First-principles data

Q: What does DFT-PBE give for V2W3N5 (P-6m2) (-1.2% uniaxial strain along [0001])?
A: The average transverse strain is 0.304 %.